Calculated properties

formula  symmetry  system  method  remark  mean lattice thermal conductivity at 500 K by the Boltzmann equation in r2SCAN [W/(m K)]  lattice thermal conductivity in its worst direction at 500 K by the Boltzmann equation in r2SCAN [W/(m K)]  ratio of the best direction's lattice thermal conductivity to the worst's at 500 K by the Boltzmann equation in r2SCAN
hexagonal hafnium palladium carbide Hf4PdC3  P63/mmc  temperature: 500  Boltzmann equation in r²SCAN  without scattering by electrons; metallic, and in good metals electrons carry most of the heat; the lattice part leaves out scattering by electrons, so may be too high  4.27  2.07  2.60